We ran LAK on r²SCAN geometries on a Zn atom (bonded to 4 O; 2.56 Å from the defect) at interstitial H (charge +1; as a hydroxyl; nearest metals Ga at 2.3 Å, Zn at 2.6 Å, Zn at 2.7 Å, Ga at 2.9 Å and In at 3.1 Å) in low-density a-InGaZnO4 model with ρ = 5.53 g·cm⁻³ (remark: such values missed their lab check; a learned potential made the glass) and found that its C_Q (e²qQ/h) of ⁶⁷Zn is 27.6 MHz.
When an In atom (bonded to 3 C, and to O of the surface) of intact adsorbed InMe3 on α-quartz SiO2(0001) surface at a geminal hydroxyl coverage of 9.7 nm⁻² (adsorbed at a surface density of 0.70 × 10¹⁴ per cm²) is calculated with r²SCAN ΔSCF on r²SCAN+rVV10 geometries (remark: its lab check passed, but had no case like this; its calibration, in a metal, may not carry over), the binding energy E_b of the indium 3d5/2 level with respect to the vacuum level of the surface without adsorbates (calibrated to one measured line) is 449.48 eV.
We ran r²SCAN ΔSCF on r²SCAN+rVV10 geometries on a C atom (in C9H9O3Ru; bonded to O and Ru, and to 3 Ru of the surface; one of 2 alike) of the adsorbed product of the step Ru(dmbd)(CO)3 → C9H9O3Ru* + H* (Ru(dmbd)(CO)3 dissociates at a C-H bond of one of the diene's methyls; dmbd = 2,3-dimethylbutadiene) on (2×2)-O/Ru(0001) (0.25 ML, hcp hollow) (adsorbed at a surface density of 0.99 × 10¹⁴ per cm²) (remark: not checked against measurements; the product may have lower forms) and found that its chemical shift ΔE_b of the C 1s photoelectron line, aligned to vacuum by adding the pre-adsorption work function and referred to C attached to O and Ru in gas-phase Ru(dmbd)(CO)3 is -2.31 eV, its initial-state part of the C 1s shift (relative to C bonded to O and Ru in gaseous Ru(dmbd)(CO)3, after adding the adsorbate-free surface's work function) is 0.87 eV and its final-state (screening) part of the C 1s shift (relative to C bonded to O and Ru in gaseous Ru(dmbd)(CO)3, after adding the adsorbate-free surface's work function) is -3.18 eV.
We ran transition-state theory on rev-vdW-DF2//r²SCAN+rVV10 on the reaction Si-H* + MoO2Cl2 → Si-(MoO2Cl2·H)* on Si(110) at 1 ML H coverage (one H on every top-layer Si) (A = 1.25 nm², P = 10 Pa) (remark: this method missed its lab check on sticking probabilities; the product can fall back, so it assumes a further step that takes 1 s; with estimated vibrations) and found that its common logarithm of the net per-site reaction rate in s⁻¹ at 150 °C, competition from other reactions ignored is -8.6, its common logarithm of the net per-site reaction rate in s⁻¹ at 250 °C, competition from other reactions ignored is -9.5, its common logarithm of the net per-site reaction rate in s⁻¹ at 350 °C, competition from other reactions ignored is -10.2 and its common logarithm of the net per-site reaction rate in s⁻¹ at 450 °C, competition from other reactions ignored is -10.6.
When an I atom (bonded to Hf; one of 3 alike) of intact adsorbed HfI4 on amorphous Al2O3 with 7.2 OH per nm² (coverage 0.90 per nm²) is calculated with HSE06 ΔSCF on r²SCAN+rVV10 geometries (remark: not checked against measurements; one small patch, and a learned potential made the glass; the surface is metastable, as it has a lower form; a bond of the surface opens), the I 3d5/2 binding energy shift relative to I bonded to Hf in gas-phase HfI4 is -3.01 eV.
When H2 adsorbed on a-HfO2 slab with 6.7 OH per nm² following Mo(CO)6 → Mo(CO)5(ads) + CO(g) (surface cell area 1.19 nm²) is calculated with r²SCAN+rVV10 (remark: one patch of a glass that a learned potential made), the shortest H_mol···H_surf contact is 2.13 angstrom and the net QTAIM (Bader) charge of the adsorbed species is 0.00 e.
We ran transition-state theory on rev-vdW-DF2//r²SCAN+rVV10 on the reaction MoCl5 → MoCl4* + Cl* at a full inhibitor layer of HCOOH (bound by HCOOH → CHO2* + ½ H2; 7.2 per nm²), less one molecule per cell, on Mo(110) (clean surface) (A = 1.54 nm², P = 10 Pa) (remark: not checked against measurements; a product has no bond to the surface, and might desorb; from a constrained structure, not a true saddle; the inhibitors move aside, over an unknown barrier; the product can fall back, so it assumes a further step that takes 1 s; with estimated vibrations) and found that its common logarithm of the net per-site reaction rate in s⁻¹ at 250 °C, competition from other reactions ignored is -5.2, its common logarithm of the net per-site reaction rate in s⁻¹ at 400 °C, competition from other reactions ignored is -4.1 and its common logarithm of the net per-site reaction rate in s⁻¹ at 550 °C, competition from other reactions ignored is -5.3.
We ran PBE0-D3(BJ)//ωB97X-D3(BJ) on the gas-phase dissociation Nb(OH)4 → Nb(OH)3 + OH (remark: not checked against measurements; a ground state's spin is unsure) and found that its bond dissociation energy at 0 K is 4.57 eV.